Calculations on the neutral Cr vacancy (next to 4 Cr and 4 V) in VCr5 in Cmmm, #65 (V-rich environment, 24 atoms per supercell) with MACE-MPA-0 (machine-learned potential) yield an E_f of 3.1 eV.
Calculations on Ba2LaTaO6 in C2/m, #12 with WC yield a heat of formation of -3.3 eV atom⁻¹.
With GGA-PBEsol, we obtain for La4RuCu3 in Pmm2, #25 a N(E) within ~0.4 eV of E_F of 0.878 states/eV per atom.
With HSE06, we obtain for a (010)-oriented surface of ordered Cd0.2Zn0.8S in Imm2, #44 (t_film = 9.6 Å) an EA of 3.5 eV.
Calculations on a (010)-oriented surface of ordered In0.25Al0.75P0.5As0.5 in Cm, #8 (t_film = 10.0 Å) with HSE06 yield a calculated band gap of 1.6 eV.
Calculations on Ba5SrZrO8 in Immm with r²SCAN yield an average distance between Ba and its 6 nearest neighbours of 2.714 Å.
With vdW-DF-C09, we obtain for a (10-10)-oriented surface of Mg3La3IrPd2 in P-62m, #189 (t_film = 19.4 Å) a N(E) within ~0.2 eV of E_F of 0.723 states/eV per atom.
Calculations on Se-site Br (site 3 of 4) in ordered PtSe1.6Te0.4 in P-3m1, #164 (sublattice concentration 1/24) with r2SCAN+D3(BJ) yield a N(E) within ~0.4 eV of E_F of 0.274 states/eV per atom.
With r²SCAN, we obtain for a (100)-oriented surface of In3BiTe4 in I4/mmm, #139 (t_film = 12.5 Å) a work function Φ of 4.3 eV.
With PET-OMAD-S (machine-learned potential), we obtain for a (110)-oriented surface of Ti3Sn in Cmcm, #63 (t_film = 10.0 Å) a surface energy σ of 1.6 J/m².
Calculations on a (010)-oriented surface of Ba2CaNbO6 in C2/m, #12 (t_film = 11.9 Å) with r²SCAN yield a work function Φ of 5.6 eV.
Calculations on a (001)-oriented surface of Zr3Zn2O in P4132, #213 (t_film = 3.6 Å) with r²SCAN yield a mean nearest-neighbour (NN) spacing of 2.269 Å, a slab thickness d between the centres of the outermost atoms of 2.855 Å and a minimum interatomic distance of 2.038 Å.
Calculations on a (001)-oriented surface of Ti2GeO6 in P42/mnm, #136 (t_film = 17.6 Å) with HISS yield a calculated direct band gap of 3.810 eV.
With r²SCAN, we obtain for a (100)-oriented surface of BaTiNiAs2 in I-4m2, #119 (t_film = 8.0 Å) a total magnetic moment per atom of 0.2 μ_B/atom.
Calculations on Al2BP2As in P3m1 with TPSS yield a directionally averaged hole effective mass (harmonic mean) of 0.281 mₑ.
With r2SCAN+SOC, we obtain for a (0001)-oriented surface of Pd3Cu in P63/mmc, #194 (t_film = 8.9 Å) a work function Φ of 5.1 eV.
With optPBE-vdW, we obtain for the (100) surface of Na2CrO4 in I-42m (8.3 Å film) an EA of 4.3 eV.
With r2SCAN+D3(BJ), we obtain for Te-site Ge in Sb2Se2Te in R-3m, #166 (sublattice concentration 1/7) a lattice constant a of 4.077 Å, a length of lattice vector c of 29.37 Å, a mean distance between the dopant and its 6 nearest neighbours of 2.878 Å and a relative variation of the volume per atom of -2.035 %.
Calculations on Ag2HgSeI2 in Cmc21, #36 with r²SCAN yield a heat of formation of -0.4 eV atom⁻¹.
Calculations on the neutral K vacancy in K2VFCl4 in P4/mmm, #123 (32-atom host supercell) with HSE06 yield a N(E) within ~0.4 eV of E_F of 0.134 states/eV per atom, a spin polarization P close to the Fermi level of 99.98 %, a net magnetic moment of the simulation cell (spin only) of 7 μ_B and a largest on-site spin moment of 1.472 μ_B.
With LDA, we obtain for Mn-site Cd in AlB2-type MnB2 (sublattice concentration 1/8) (remark: doubtful: it includes the strain energy of another functional's geometry) a substitution energy of 6.1 eV.
Calculations on ZnCuS2 in P-4m2, #115 with r²SCAN yield a shear modulus (VRH average) of 25.73 GPa, a VRH Young's modulus of 69.95 GPa, a Hill-averaged Poisson ratio of 0.359, a longitudinal sound speed in the polycrystalline material of 5.189 km/s, an aggregate shear-wave velocity V_S of 2.431 km/s and an elastic-constant Debye temperature T_D of 308.6 K.
Calculations on a two-dimensional (2D) nanosheet of NbSnS2Se2 in C2/m, #12 (thickness 1 layer) with HSE06+D3(BJ) (remark: doubtful: it includes the strain energy of another functional's geometry) yield a heat of formation of -0.6 eV atom⁻¹.
With PBEsol+DMFT, we obtain for the neutral Fe vacancy in Ta3W2Fe in P4/mmm, #123 (24-atom host supercell) a largest long-lived d-shell local moment in the paramagnetic state of 0.468 μ_B and a max. d-shell μ_inst of 1.840 μ_B.
With r2SCAN+D3(BJ), we obtain for In3Se4 in R-3m, #166 a N(E) within ~0.4 eV of E_F of 0.170 states/eV per atom.
With LDA, we obtain for the neutral Al vacancy (site 3 of 6) in Al3As2Sb in P1, #1 (24-atom host supercell) a calculated largest energy gap near the Fermi level of 0.586 eV and a calculated E_LUMO − E_HOMO of 0.000 eV.
With LDA+U, we obtain for the neutral Bi vacancy in a sheet of NiBi2F8 (33-atom host supercell) a net magnetic moment of the simulation cell (spin only) of 7 μ_B and a largest on-site spin moment of 1.922 μ_B.
With r²SCAN, we obtain for the neutral Mg vacancy (10-fold site) in Mg3La4Co2 in P2/m, #10 (36-atom host supercell) a N(E) within ~0.4 eV of E_F of 0.884 states/eV per atom.
Calculations on Sb substituting for Se (site 3 of 4) in SnGeSe4 in P1 (1 in 24) with r²SCAN (remark: doubtful) yield a substitution energy of 1.4 eV.
With GGA-PBEsol, we obtain for a (11-20)-oriented surface of Mg3Y4Bi in R-3m, #166 (t_film = 5.3 Å) a work function Φ of 3.6 eV.
Calculations on Sc8Sn2Se3S3 in C2/m with GGA-PBEsol yield an incompressibility of 88 GPa.
Calculations on Al8C3N4 in R-3m with HSE06 yield a N(E) within ~0.4 eV of E_F of 0.073 states/eV per atom.